Calculated properties

At the RPBE//rev-vdW-DF2 level, PH$_{3}$ on Ir(111) (remark: the same calculation in rev-vdW-DF2 missed its lab check on binding energies; some starts fell apart, so it may be short-lived) shows a harmonic ΔG$_{ads}$ at 200 °C, 10 Pa of -0.13 eV, a harmonic ΔG$_{ads}$ at 300 °C, 10 Pa of 0.09 eV and a harmonic ΔG$_{ads}$ at 400 °C, 10 Pa of 0.31 eV.
According to r2SCAN+rVV10//rev-vdW-DF2, adsorbed [Rh(acac)(CO)$_{2}$] on the (111) surface of rhodium (acac: acetylacetonate) (remark: the same calculation in rev-vdW-DF2 missed its lab check on binding energies; the slab's lower magnetic state isn't used) has a harmonic ΔG$_{ads}$ at 200 °C, 10 Pa of -2.46 eV, a harmonic ΔG$_{ads}$ at 300 °C, 10 Pa of -2.14 eV and a harmonic ΔG$_{ads}$ at 400 °C, 10 Pa of -1.83 eV.
At the rev-vdW-DF2 level, HCHO adsorbed on Ni/Si-terminated NiSi(010) (axes b < a < c) (remark: this method missed its lab check on binding energies) shows a harmonic ΔG$_{ads}$ at 200 °C, 10 Pa of -1.05 eV, a harmonic ΔG$_{ads}$ at 300 °C, 10 Pa of -0.79 eV and a harmonic ΔG$_{ads}$ at 400 °C, 10 Pa of -0.53 eV.
At the optB88-vdW//rev-vdW-DF2 level, SiH$_{3}$Cl on the Si-terminated IrSi(011) surface (axes b < a < c) (remark: the same calculation in rev-vdW-DF2 missed its lab check on binding energies; some starts fell apart, so it may be short-lived) shows a harmonic ΔG$_{ads}$ at 200 °C, 10 Pa of 0.65 eV, a harmonic ΔG$_{ads}$ at 300 °C, 10 Pa of 0.86 eV and a harmonic ΔG$_{ads}$ at 400 °C, 10 Pa of 1.07 eV.
At the r2SCAN+rVV10//rev-vdW-DF2 level, N2 adsorbed on Mo(110) (remark: the same calculation in rev-vdW-DF2 missed its lab check on binding energies) shows a harmonic ΔG$_{ads}$ at 200 °C, 10 Pa of -0.64 eV, a harmonic ΔG$_{ads}$ at 300 °C, 10 Pa of -0.39 eV and a harmonic ΔG$_{ads}$ at 400 °C, 10 Pa of -0.15 eV.
At the r2SCAN+rVV10//rev-vdW-DF2 level, surface-bound MoO$_{2}$Cl on silicon-terminated tetragonal MoSi$_{2}$(112) (remark: the same calculation in rev-vdW-DF2 missed its lab check on binding energies; the surface itself rearranges) shows a harmonic ΔG$_{ads}$ at 200 °C, 10 Pa of -3.70 eV, a harmonic ΔG$_{ads}$ at 300 °C, 10 Pa of -3.40 eV and a harmonic ΔG$_{ads}$ at 400 °C, 10 Pa of -3.11 eV.
According to optB88-vdW//rev-vdW-DF2, CH$_{3}$NHCHCH$_{2}$ adsorbed on the Co/Si-terminated CoSi(100) surface (remark: the same calculation in rev-vdW-DF2 missed its lab check on binding energies) has a harmonic ΔG$_{ads}$ at 200 °C, 10 Pa of -0.32 eV, a harmonic ΔG$_{ads}$ at 300 °C, 10 Pa of -0.03 eV and a harmonic ΔG$_{ads}$ at 400 °C, 10 Pa of 0.25 eV.
At the optB88-vdW//rev-vdW-DF2 level, CH$_{3}$CCH on the Si-terminated PtSi(011) surface (axes b < a < c) (remark: the same calculation in rev-vdW-DF2 missed its lab check on binding energies) shows a harmonic ΔG$_{ads}$ at 200 °C, 10 Pa of -0.91 eV, a harmonic ΔG$_{ads}$ at 300 °C, 10 Pa of -0.64 eV and a harmonic ΔG$_{ads}$ at 400 °C, 10 Pa of -0.38 eV.
According to optB88-vdW//rev-vdW-DF2, cyclo[CH$_{2}$CH$_{2}$CH$_{2}$CHCH](ads) on RhAl(110), Al/Rh-terminated (remark: the same calculation in rev-vdW-DF2 missed its lab check on binding energies) has a harmonic ΔG$_{ads}$ at 200 °C, 10 Pa of 0.19 eV, a harmonic ΔG$_{ads}$ at 300 °C, 10 Pa of 0.46 eV and a harmonic ΔG$_{ads}$ at 400 °C, 10 Pa of 0.73 eV.
At the RPBE//rev-vdW-DF2 level, O$_{2}$ on a ScSi(010) surface terminated by both Sc and Si atoms (indexed with c < a < b) (remark: the same calculation in rev-vdW-DF2 missed its lab check on binding energies; the program warned about an electronic state) shows a harmonic ΔG$_{ads}$ at 200 °C, 10 Pa of -2.24 eV, a harmonic ΔG$_{ads}$ at 300 °C, 10 Pa of -2.00 eV and a harmonic ΔG$_{ads}$ at 400 °C, 10 Pa of -1.77 eV.
According to r2SCAN+rVV10//rev-vdW-DF2, CH$_{2}$C(OH)CHCO on Ni(111) (remark: the same calculation in rev-vdW-DF2 missed its lab check on binding energies) has a harmonic ΔG$_{ads}$ at 200 °C, 10 Pa of -1.34 eV, a harmonic ΔG$_{ads}$ at 300 °C, 10 Pa of -1.03 eV and a harmonic ΔG$_{ads}$ at 400 °C, 10 Pa of -0.73 eV.
According to RPBE//rev-vdW-DF2, SiH$_{3}$Cl* on Si-terminated Mo$_{5}$Si$_{3}$(110) (remark: the same calculation in rev-vdW-DF2 missed its lab check on binding energies) has a harmonic ΔG$_{ads}$ at 200 °C, 10 Pa of 0.64 eV, a harmonic ΔG$_{ads}$ at 300 °C, 10 Pa of 0.89 eV and a harmonic ΔG$_{ads}$ at 400 °C, 10 Pa of 1.14 eV.
At the RPBE//rev-vdW-DF2 level, PF$_{3}$* on Si-terminated CoSi$_{2}$(111) (remark: the same calculation in rev-vdW-DF2 missed its lab check on binding energies) shows a harmonic ΔG$_{ads}$ at 200 °C, 10 Pa of 0.66 eV, a harmonic ΔG$_{ads}$ at 300 °C, 10 Pa of 0.92 eV and a harmonic ΔG$_{ads}$ at 400 °C, 10 Pa of 1.18 eV.
According to rev-vdW-DF2, NHCHCHNH adsorbed on the Al/Ni-terminated NiAl(110) surface (remark: this method missed its lab check on binding energies) has a harmonic ΔG$_{ads}$ at 200 °C, 10 Pa of -0.80 eV, a harmonic ΔG$_{ads}$ at 300 °C, 10 Pa of -0.50 eV and a harmonic ΔG$_{ads}$ at 400 °C, 10 Pa of -0.20 eV.
According to optB88-vdW//rev-vdW-DF2, TiCl$_{3}$ adsorbed on the silicon-terminated (021) face of the C49 polymorph of TiSi$_{2}$ (a axis shortest, b axis longest) (remark: the same calculation in rev-vdW-DF2 missed its lab check on binding energies; the surface itself rearranges) has a harmonic ΔG$_{ads}$ at 200 °C, 10 Pa of -1.04 eV, a harmonic ΔG$_{ads}$ at 300 °C, 10 Pa of -0.76 eV and a harmonic ΔG$_{ads}$ at 400 °C, 10 Pa of -0.47 eV.
At the optB88-vdW//rev-vdW-DF2 level, SiCl$_{3}$CH$_{3}$ adsorbed on CsCl-type RuSi(110) with Ru/Si termination (remark: the same calculation in rev-vdW-DF2 missed its lab check on binding energies) shows a harmonic ΔG$_{ads}$ at 200 °C, 10 Pa of 0.68 eV, a harmonic ΔG$_{ads}$ at 300 °C, 10 Pa of 0.92 eV and a harmonic ΔG$_{ads}$ at 400 °C, 10 Pa of 1.16 eV.